First-principles data

## Zr5Ta3C4 (Cm)
HSE06 results
calculated band gap: 0.0 eV

## Mg2SiGeO6 (Cm)
PBEsol results
calculated band gap: 0.7 eV

## Ta4Nb2Al7 (R3m)
r2SCAN results
calculated band gap: 0.0 eV

## Zr2O (P-3m1), (11-20) surface, 4.9 Å film
HSE12 results
calculated band gap: 0.0 eV

## Al5P3As2 (C2)
HSE06 results
calculated band gap: 2.2 eV

## (11-20) CuZnTe2 surface (P3m1), d_slab = 6.2 Å
HSE06 results
calculated band gap: 0.0 eV

## Ir6Rh6Ti3Al (Fmm2)
PBEsol results
calculated band gap: 0.0 eV

## (100) In5PAs2Sb2 surface (I-4m2), d_slab = 4.4 Å
HSE03 results
calculated band gap: 1.3 eV